{"compound": "Li4CdP2", "space_group": "P-4m2", "method": "r2SCAN+rVV10", "enthalpy of formation [eV atom⁻¹]": -0.53}
{"compound": "chalcopyrite zinc silicon arsenide", "measured": "formation enthalpy = -92.9 kJ/mol", "method": "r2SCAN meta-GGA", "enthalpy of formation [eV atom⁻¹]": -0.28}
{"compound": "Zr7O9F10", "space_group": "Pbam", "method": "r2SCAN+rVV10", "enthalpy of formation [eV atom⁻¹]": -3.81}
{"compound": "Zn2GaAsTe2", "space_group": "Imm2", "method": "r2SCAN+rVV10", "enthalpy of formation [eV atom⁻¹]": -0.44}
{"compound": "ZnSc2Se4", "space_group": "Pnma", "method": "r2SCAN meta-GGA", "crystal density [g/cm^3]": 4.70, "E_hull (compound itself excluded from the hull) [meV per atom]": 35, "E_coh [eV atom⁻¹]": 4.42}
{"compound": "Cu6W5S10Br6", "space_group": "Cm", "method": "r2SCAN+rVV10", "cell volume per atom [Å³ per atom]": 20.7}
{"compound": "vanadium monoxide (VO)", "space_group": "Pmmn", "method": "r2SCAN+rVV10, averaged at 300 K", "average hole effective mass [m0]": 3.53}
{"compound": "KNbB2O6", "space_group": "Cm", "method": "r2SCAN, of the electrons alone, at long wavelengths", "RI": 1.757, "double refraction": 0.114}
{"compound": "Ba4Nb10O25", "space_group": "I-4", "method": "r2SCAN meta-GGA", "crystal density [g/cm^3]": 6.17, "E_hull (compound itself excluded from the hull) [meV per atom]": 68, "E_coh [eV atom⁻¹]": 6.63, "DOS at EF [per eV per atom]": 0.19}
{"compound": "CaZnNI", "space_group": "Pmma", "method": "r2SCAN meta-GGA", "magnetization M [μ_B/atom]": 0.00}
{"compound": "strontium orthotellurate (Sr3TeO6)", "space_group": "P21/c", "system": "temperature: 300", "method": "Boltzmann equation in r2SCAN", "BTE-calculated mean phonon thermal conductivity κph at 300 K using the r²SCAN functional [W m-1 K-1]": 1.27, "smallest principal value of the lattice thermal conductivity tensor at 300 K from the Boltzmann transport equation with r²SCAN [W m-1 K-1]": 1.09, "ratio of maximum to minimum directional lattice thermal conductivity at 300 K from the Boltzmann transport equation with the r2SCAN functional": 1.28, "mean relative phonon linewidth at 300 K (r2SCAN) [%]": 3.5, "off-diagonal share of κ_lat at 300 K with the r2SCAN meta-GGA [%]": 36}
{"compound": "Sr6GaGe", "space_group": "Amm2", "method": "r2SCAN meta-GGA", "enthalpy of formation [eV atom⁻¹]": -0.30}
{"compound": "IrZnGa2", "space_group": "Fm-3m", "method": "r2SCAN meta-GGA", "cell volume per atom [Å³ per atom]": 14.4}
{"compound": "TlCrSe2", "space_group": "R-3m", "method": "r2SCAN meta-GGA", "magnetization M [μ_B/atom]": 0.75}
{"compound": "Li2CoRhS4", "space_group": "P2/m", "method": "HSE06 hybrid DFT", "calculated lowest direct bandgap [eV]": 2.11}
{"compound": "Li6SiSb", "space_group": "P4/mmm", "method": "r2SCAN meta-GGA", "enthalpy of formation [eV atom⁻¹]": -0.46}
{"compound": "LaNiAl4", "space_group": "Cmcm", "method": "r2SCAN meta-GGA", "cell volume per atom [Å³ per atom]": 18.4}
{"compound": "Sr2MgTeO6", "space_group": "I4/m", "method": "r2SCAN meta-GGA", "magnetization M [μ_B/atom]": 0.00}
{"compound": "Li3RhAl2", "space_group": "Amm2", "method": "r2SCAN meta-GGA", "enthalpy of formation [eV atom⁻¹]": -0.37}
{"compound": "CsTlMoO4", "space_group": "I-4", "method": "r2SCAN meta-GGA", "enthalpy of formation [eV atom⁻¹]": -1.91}
{"compound": "cadmium tin phosphide chalcopyrite", "measured": "band gap = 1.17 eV (chalcopyrite), density = 4.85 g/cm³ (chalcopyrite, 298 K, X-ray)", "method": "HSE06+D3", "calculated lowest direct bandgap [eV]": 1.37, "crystal density [g/cm^3]": 4.97, "E_hull (compound itself excluded from the hull) [meV per atom]": -32}
{"compound": "Li5Pt3Sb3", "space_group": "I-4m2", "method": "DFT (PBEsol)", "enthalpy of formation [eV atom⁻¹]": -0.66}
{"compound": "ZnTe4Cl4", "space_group": "I-4", "method": "r2SCAN+D4 with independent particles and HSE06's gap", "spread of the absorption onset energy E_onset between polarisations [eV]": 0.33}
{"compound": "HfTaRe2", "space_group": "Fm-3m", "method": "r2SCAN meta-GGA", "crystal density [g/cm^3]": 18.18, "E_hull (compound itself excluded from the hull) [meV per atom]": 7, "E_coh [eV atom⁻¹]": 7.79, "DOS at EF [per eV per atom]": 0.54}
{"compound": "CaYb2Ga2H2", "space_group": "I4/mmm", "method": "r2SCAN meta-GGA", "enthalpy of formation [eV atom⁻¹]": -0.62}
{"compound": "BaCu", "space_group": "P63/mmc", "method": "r2SCAN+rVV10", "magnetization M [μ_B/atom]": 0.00}
{"compound": "Y3ScS2", "space_group": "P4mm", "method": "r2SCAN meta-GGA", "magnetization M [μ_B/atom]": 0.00}
{"compound": "AgZnAsO4", "space_group": "I-4", "method": "HSE06 hybrid DFT", "calculated bandgap energy [eV]": 2.99}
{"compound": "Cs2HfCl4F2", "space_group": "C2/m", "method": "r2SCAN+rVV10", "enthalpy of formation [eV atom⁻¹]": -2.84}
{"compound": "anti-CdI2-type tantalum hemicarbide", "method": "linear response in PBEsol", "electron-phonon coupling constant λ": 0.18}
{"compound": "SiCH2Br2", "space_group": "C2/m", "method": "HSE06 hybrid DFT", "calculated bandgap energy [eV]": 4.76}
{"compound": "PbInNbS2", "space_group": "Amm2", "method": "r2SCAN meta-GGA", "cell volume per atom [Å³ per atom]": 23.0}